Computed values

BaCsS4V (space group P21/m) by GGA-PBE -> formation energy -1.44 eV per atom
F12Fe3Li5 (space group P1), element: Li by r²SCAN+U -> energy above rivals once emptied of Li 34 meV per atom
BaHgS2 (space group R-3m) by HSE -> computed band gap 3.34 eV
MgSiAsP (space group I212121) by HSE -> computed band gap 1.86 eV
AcSe2Tl (space group Fm-3m) by optB86b-vdW -> density 8.91 g/cm³, energy above competing phases 84 meV/atom
Tl2NiCoCl6 (space group P4/mmm) by r²SCAN+U+rVV10 -> largest atomic moment 2.62 μB, magnetisation 0.00 T, lead of parallel spins over the best other order -110 meV per magnetic atom
CrHLi2O2 (space group P-3m1) by r²SCAN -> volume 8.6 Å³ per atom
Ni4SnZr (space group F-43m) by r²SCAN -> volume 13.5 Å³ per atom
CaReO3 (space group P-1) by r²SCAN -> largest atomic moment 0.85 μB, magnetisation 0.00 T, lead of parallel spins over the best other order -99 meV per magnetic atom
L12 Ni3Pd by r²SCAN -> volume 11.7 Å³ per atom
MgAl2Se4 (space group P-3m1) by r²SCAN+rVV10 -> net magnetic moment 0.00 μB per atom
Mo3O8Rb (space group P-3m1) by r²SCAN -> density 3.84 g/cm³, energy above competing phases 37 meV/atom, cohesive energy 5.50 eV/atom
F6FeSn (space group R-3) by GGA-PBE -> density 3.91 g/cm³, energy above competing phases 39 meV/atom, cohesive energy 4.15 eV/atom, states at Fermi level 0.35 per eV per atom
FFeO (space group Cmmm) by r²SCAN+U -> volume 11.0 Å³ per atom
SrBe2Si2 (space group I4/mmm) by GGA-PBE -> volume 16.2 Å³ per atom
NaReO4 (space group I41/amd) by HSE -> computed least direct gap 5.56 eV